Simulation summary

When Ni3CdInS2 (R-3m) is calculated with DFT-PBEsol, the D_calc is 7.09 g/cm^3 and the DOS at EF is 0.48 per eV per atom.
We ran optB86b-vdW on CuC2N3 (Cmcm) and found that its D_calc is 2.68 g/cm^3 and its energy above the lowest-energy combination of other phases is 346 meV atom⁻¹.
When ScPd3H4 (Pm-3m) is calculated with DFT-r2SCAN, the D_calc is 8.32 g/cm^3, the energy above the lowest-energy combination of other phases is 133 meV atom⁻¹, the energy of cohesion is 3.53 eV/atom and the DOS at EF is 0.25 per eV per atom.
We ran DFT-r2SCAN on ZrIrSn (P-62m) and found that its D_calc is 11.54 g/cm^3, its energy above the lowest-energy combination of other phases is 18 meV atom⁻¹, its energy of cohesion is 6.14 eV/atom and its DOS at EF is 0.14 per eV per atom.
We ran DFT-r2SCAN on CaSiB (P63/mmc) and found that its D_calc is 2.75 g/cm^3, its energy of cohesion is 4.74 eV/atom and its DOS at EF is 0.299 per eV per atom.
When TaSe2Br2 (C2/m) is calculated with r2SCAN+rVV10, the D_calc is 6.48 g/cm^3, the energy above the lowest-energy combination of other phases is 46 meV atom⁻¹ and the energy of cohesion is 4.17 eV/atom.
We ran DFT-r2SCAN on KPtP (P63/mmc) and found that its D_calc is 6.15 g/cm^3, its energy above the lowest-energy combination of other phases is 135 meV atom⁻¹, its energy of cohesion is 3.93 eV/atom and its DOS at EF is 0.74 per eV per atom.
When KPt2Be2 (I4/mmm) is calculated with DFT-r2SCAN, the D_calc is 7.55 g/cm^3, the energy of cohesion is 4.39 eV/atom and the DOS at EF is 0.212 per eV per atom.
We ran DFT-r2SCAN on BaMnS3 (P63/mmc) and found that its D_calc is 4.29 g/cm^3, its energy above the lowest-energy combination of other phases is 5 meV atom⁻¹ and its energy of cohesion is 4.31 eV/atom.
When RbTlTe3 (Cm) is calculated with r2SCAN+rVV10, the D_calc is 6.12 g/cm^3 and the energy of cohesion is 2.68 eV/atom.
We ran DFT-r2SCAN on Th2FeSi3 (P6/mmm) and found that its D_calc is 8.32 g/cm^3, its energy above the lowest-energy combination of other phases is -23 meV atom⁻¹, its energy of cohesion is 5.77 eV/atom and its DOS at EF is 0.40 per eV per atom.
We ran DFT-r2SCAN on AgHg3 (Pm-3m) and found that its D_calc is 13.46 g/cm^3, its energy above the lowest-energy combination of other phases is 101 meV atom⁻¹, its energy of cohesion is 0.96 eV/atom and its DOS at EF is 0.34 per eV per atom.
We ran DFT-r2SCAN on Li6Zr4S11 (P-1) and found that its D_calc is 3.19 g/cm^3 and its energy of cohesion is 4.78 eV/atom.
When TiNbS4 (P2/m) is calculated with DFT-r2SCAN, the D_calc is 3.68 g/cm^3, the energy above the lowest-energy combination of other phases is 23 meV atom⁻¹, the energy of cohesion is 5.15 eV/atom and the DOS at EF is 0.40 per eV per atom.
When ThTe2Br2 (C2/m) is calculated with r2SCAN+rVV10, the D_calc is 6.10 g/cm^3, the energy above the lowest-energy combination of other phases is 14 meV atom⁻¹ and the energy of cohesion is 4.30 eV/atom.
When K2SCl6 (Fm-3m) is calculated with DFT-r2SCAN, the D_calc is 2.31 g/cm^3, the energy above the lowest-energy combination of other phases is -23 meV atom⁻¹ and the energy of cohesion is 2.54 eV/atom.
We ran r2SCAN+rVV10 on AgI2 (R-3m) and found that its D_calc is 5.04 g/cm^3, its energy above the lowest-energy combination of other phases is 80 meV atom⁻¹ and its energy of cohesion is 2.12 eV/atom.
We ran r2SCAN+rVV10 on α-HC(NH2)2SnI3 (Amm2) and found that its D_calc is 3.56 g/cm^3, its energy above the lowest-energy combination of other phases is 61 meV atom⁻¹ and its energy of cohesion is 3.43 eV/atom.
We ran r2SCAN+rVV10 on Zn2GaSbSe2 (P3m1) and found that its D_calc is 5.41 g/cm^3, its energy above the lowest-energy combination of other phases is 56 meV atom⁻¹ and its energy of cohesion is 3.00 eV/atom.
When BaHSCl (C2/m) is calculated with vdW-DF-cx, the D_calc is 3.15 g/cm^3 and the energy above the lowest-energy combination of other phases is 71 meV atom⁻¹.
When Ti2CuBe16 (R3m) is calculated with DFT-r2SCAN, the D_calc is 2.96 g/cm^3, the energy above the lowest-energy combination of other phases is -7 meV atom⁻¹, the energy of cohesion is 4.11 eV/atom and the DOS at EF is 0.19 per eV per atom.
When SrHgSn (P63mc) is calculated with DFT-r2SCAN, the D_calc is 7.71 g/cm^3, the energy above the lowest-energy combination of other phases is -33 meV atom⁻¹, the energy of cohesion is 2.47 eV/atom and the DOS at EF is 0.08 per eV per atom.
We ran DFT-r2SCAN on CaCuSi (P-6m2) and found that its D_calc is 3.64 g/cm^3, its energy above the lowest-energy combination of other phases is 14 meV atom⁻¹, its energy of cohesion is 3.97 eV/atom and its DOS at EF is 0.46 per eV per atom.
We ran r2SCAN+rVV10 on SrTe2Cl (Cmcm) and found that its D_calc is 5.20 g/cm^3, its energy above the lowest-energy combination of other phases is 71 meV atom⁻¹, its energy of cohesion is 3.60 eV/atom and its DOS at EF is 0.16 per eV per atom.
When BaPtSn2Bi (I4mm) is calculated with DFT (LDA), the D_calc is 9.56 g/cm^3 and the DOS at EF is 0.22 per eV per atom.
We ran DFT-r2SCAN on BaCuZn2 (R-3m) and found that its D_calc is 5.88 g/cm^3, its energy of cohesion is 2.40 eV/atom and its DOS at EF is 0.629 per eV per atom.
When NaLa(SO4)2·H2O (P3121) is calculated with DFT-r2SCAN, the D_calc is 3.30 g/cm^3, the energy above the lowest-energy combination of other phases is -1 meV atom⁻¹ and the energy of cohesion is 4.76 eV/atom.
When CaSiBr (P-6m2) is calculated with r2SCAN+rVV10, the D_calc is 2.99 g/cm^3, the energy of cohesion is 4.10 eV/atom and the DOS at EF is 0.228 per eV per atom.
When MgIr2Al (Fm-3m) is calculated with DFT-r2SCAN, the D_calc is 13.02 g/cm^3, the energy of cohesion is 5.65 eV/atom and the DOS at EF is 0.235 per eV per atom.
We ran DFT-r2SCAN on K4CaZnO4 (I222) and found that its D_calc is 2.98 g/cm^3, its energy above the lowest-energy combination of other phases is 68 meV atom⁻¹ and its energy of cohesion is 3.52 eV/atom.
When Re2Co (P63/mmc) is calculated with DFT-PBE, the D_calc is 17.53 g/cm^3, the energy above the lowest-energy combination of other phases is 151 meV atom⁻¹, the energy of cohesion is 6.81 eV/atom and the DOS at EF is 1.23 per eV per atom.
When Tl3AsTe3 (R3m) is calculated with r2SCAN+rVV10, the D_calc is 7.52 g/cm^3, the energy of cohesion is 2.68 eV/atom and the DOS at EF is 0.147 per eV per atom.